* FeCoPtAu₅ in Pmm2: optB88-vdW (remark: doubtful: it includes the strain energy of another functional's geometry) ΔH_f 0.1 eV atom⁻¹
* ScPd₂ in Fd-3m: TPSS D(E) averaged from about 0.2 eV below to about 0.2 eV above E_F 0.719 states/eV per atom
* C₂H₈IN in C2/m: r2SCAN+D3(BJ) ΔH_f -0.3 eV atom⁻¹
* Pt2Al3 in P63/mmc, at 9 GPa: DFT-LDA D(E) averaged from about 0.2 eV below to about 0.2 eV above E_F 0.383 states/eV per atom